First-principles data

Crystal & Space group & Method & Result \\
\hline
SrCaCuAl & R3m, no. 160 & r2SCAN+rVV10 & electrons per atom (filled shells, Cu 3d) 9.8; band centre from the Fermi level (filled shells, Cu 3d) -3.18 eV; electrons per atom (filled shells, Al 3p) 3.2; band centre from the Fermi level (filled shells, Al 3p) -1.74 eV \\
Ca$_{3}$Ni$_{2}$Pt$_{7}$ & R-3m, no. 166 & r2SCAN & electrons per atom (filled shells, Ni 3d) 8.9; band centre from the Fermi level (filled shells, Ni 3d) -1.59 eV; electrons per atom (filled shells, Pt 5d) 9.1; band centre from the Fermi level (filled shells, Pt 5d) -3.44 eV \\
Mn$_{4}$CoPt$_{15}$ & P4/mmm, no. 123 & r2SCAN & calculated band gap with spin-orbit coupling 0.00 eV \\
BaFe$_{2}$(PO$_{4}$)$_{2}$ & P3$_{1}$21, no. 152 & r2SCAN+U & formation energy -2.50 eV per atom \\
AcBi$_{2}$O$_{4}$At & P4/mmm, no. 123 & r2SCAN & hole mass (in the ab plane) 0.40 m_e \\
RaAsF & Cmcm & r2SCAN+rVV10 & permittivity at 633 nm (ε1) 2.3; permittivity at 633 nm (ε2) 0.37 \\
K$_{2}$PbP$_{2}$O$_{7}$ & P-1, no. 2 & r2SCAN & formation energy -2.34 eV per atom \\
Hg$_{3}$HfSe$_{2}$F$_{6}$ & P-3m1, no. 164 & r2SCAN shifted to the HSE06 gap & refractive index at 589 nm (across c) 2.13; refractive index at 589 nm (along c) 2.02 \\